DFT results

r²SCAN+rVV10 gives the etch step (*O)3SiF + Cl2(g) → (*O)2SiClF + *OCl (Cl2 breaking the Si-O back bond) on α-cristobalite SiO2(101) with 4.9 single silanols per nm² (1.63 nm² cell) a zero-point vibrational energy (ZPVE) correction to the barrier height from the adsorbed state of -0.05 eV, a ΔE$_{ZPE}$ of the transition state vs. separated reactants of -0.03 eV, a ΔZPE_ads (before reaction) of 0.02 eV and a zero-point energy correction to the reaction energy relative to the separated reactants of 0.02 eV.
RPBE//rev-vdW-DF2 predicts that the reaction Al(acac)Cl2* → Al(acac)Cl* + Cl* on Al/Cu-terminated η2-CuAl(001) (axes b < c < a) (acac: acetylacetonate) (remark: the saddle has no imaginary mode on a rigid slab) has an activation energy (E$_a$) relative to the adsorbed reactant state of 0.01 eV and a transition-state energy relative to the gas-phase reactant of -0.48 eV.
PBEsol predicts that the band of the symmetric Si-Cl stretch of Cl bonded to Si (mixed with the Si-Si stretch of Si bonded to three Cl and Si; the highest in wavenumber of 3 such; one mode per cell) at the reacting site after the step O-H* + Si2Cl6 → O-Si(SiCl3)Cl2* + HCl (SiCl3 = trichlorosilyl) on amorphous InGaZnO$_4$ with a surface OH density of 6.9 nm⁻² (computational cell 1.2 nm² in area) (remark: not checked against measurements; one small patch, and a learned potential made the glass; the product may have lower forms; rough, from few k-points) has a per-cell infrared absorption intensity summed over x and y in the surface plane of 51 km/mol.
RPBE//rev-vdW-DF2 gives the surface reaction Si(CH$_3$)$_3$(OC(CH$_3$)(CHC(CH$_3$)(O)))(ads) → acac(ads) + Si(CH$_3$)$_3$(ads) on Ni(111) (acac: acetylacetonate) (remark: not checked against measurements) a reaction energy at infinite separation of the adsorbed species of 0.26 eV.
rev-vdW-DF2//r²SCAN+rVV10 gives the etch reaction InF3(s) + 3 Hacnac(g) → In(acnac)3(g) + 3 HF(g) (acnac = 4-iminopent-2-en-2-olate) of bulk InF3 (R-3c) (remark: only r2SCAN+rVV10 has a lab check's verdict) a total reaction energy per atom removed of 2.07 eV.
r²SCAN with a full core hole gives an O atom (of a hydroxyl; neighbours Ga at 1.86 Å (which has 4 O), Ga at 2.04 Å (5 O); H at 1.007 Å; 1.01 Å from the defect) at interstitial H (charge +1; as a hydroxyl; nearest metals Ga at 2.3 Å, Ga at 2.5 Å, Zn at 2.6 Å, Ga at 2.6 Å and Zn at 3.1 Å) in a-Ga-Zn-O (cation ratio Ga:Zn = 5:1) (spectral broadening 1 eV, measured ZnO peak used as the energy calibration standard) (remark: not checked against measurements; a learned potential made the glass) an oxygen K-edge photoabsorption cross section at peak 1 of 4 of 1.09 Mb, a σ$_{peak}$ (O K-edge, 2nd of 4 peaks) of 0.57 Mb, an O K-edge NEXAFS cross section at the 3rd of 4 maxima of 1.41 Mb and a peak absorption cross section σ$_{peak}$ at the oxygen K edge (4th peak out of 4) of 0.61 Mb.
r²SCAN predicts that C on N's site in Si2N2O (Cmc21) (net spin 0 μB at charge +1 and 1 μB at charge 0) (remark: a lower electronic state was found; one charge would lose its carrier to a band) has a mass-weighted atomic displacement between the relaxed +1 and 0 charge states of 1.11 amu^½ Å and a maximum displacement of any atom between the q = +1 and q = 0 geometries of 0.14 Å.
r²SCAN ΔSCF on r²SCAN+rVV10 geometries gives a C atom (in C6H5CoO; bonded to H, 2 C and Co; one of 5 alike) of the adsorbed product of the step CoCp(CO)2 → Co(C5H5)(CO)* + CO* on pristine molybdenum (110) substrate (θ = 0.89 nm⁻²) (remark: not checked against measurements; the product may have lower forms) an initial-state part of the C 1s shift (relative to C bonded to H, 2 C and Co in gaseous CoCp(CO)2, after adding the adsorbate-free surface's work function) of 0.55 eV.
r²SCAN gives the Sn-In pair (Sn$_\text{Ga}$–In$_\text{Ga}$) in GaN (gallium mononitride) (charge +1, atom: In with 4 N at 2.09 to 2.13 Å, part of the defect) a net Bader charge on In in the ground state of 1.55 e.
r²SCAN with half a core hole predicts that an O atom (neighbours Zn at 1.93 Å (which has 4 O), Zn at 1.98 Å (4 O), Zn at 1.99 Å (4 O), Zn at 2.00 Å (4 O)) in amorphous phase of In-Ga-Zn-O with 1:3:2 cation stoichiometry (quenched structure 7, no defects, broadening of 1 eV, energy axis shifted so the ZnO peak matches experiment) (remark: not checked against measurements; a learned potential made the glass) has an oxygen K-edge photoabsorption cross section at peak 1 of 2 of 0.93 Mb and a σ$_{peak}$ (O K-edge, 2nd of 2 peaks) of 1.55 Mb.
HSE06 ΔSCF on r²SCAN+rVV10 geometries gives a surface Ga atom (bonded to 5 O, and to F of the adsorbate; 1.9 Å below the adsorbate-free surface's top heavy atom; Ga-O 1.88 to 2.07 Å, Ga-adsorbate F 2.14 Å) beside intact adsorbed MoF6 on hydroxylated β-Ga$_2$O$_3$(010) at a terminal OH coverage of 5.8 nm⁻² and a bridging OH coverage of 5.8 nm⁻² (θ = 0.73 nm⁻²) (remark: its lab check passed, but had no case like this; its calibration, in a metal, may not carry over; at best metastable, as a reacted form is lower; a bond of the surface opens) an E$_B$(Ga 2p3/2) (adsorbate-free surface E$_{vac}$ = 0, calibrated to one experimental line) of 1122.76 eV.
RPBE//rev-vdW-DF2 gives the reaction Ti(C6H6)2* → Ti(cyclo[CCHCHCHCHCH])(C6H6)* + H* on N/Ti-terminated TiN(100) (remark: the barrier may be too low, as DFT didn't follow the whole path; the reactant is unbound in this method, so this means little) an activation energy (E$_a$) relative to the adsorbed reactant state of 1.00 eV.